First-principles data

crystal; case; method; remark; passivation reaction energy (negative if exothermic) exchanging atoms with Si and α-Ga (Fermi level at mid-gap of Al0.25Ga0.75N) [eV]
Si_Ga substituent at a Ga dangling-bond site with three N back-bonds near the SiO₂/polar-Al₀.₂₅Ga₀.₇₅N interfaces; 0.5 Å from interface 1 on the Al₀.₂₅Ga₀.₇₅N side, metal-face Al₀.₂₅Ga₀.₇₅N(0001) in contact with SiO₂; hybrid DFT (HSE06); "one site in one model; a nearby site is lower; a lower state of another sort isn't counted; a hybrid's energy for a metal is a doubtful reference; not checked against measurements"; 0.20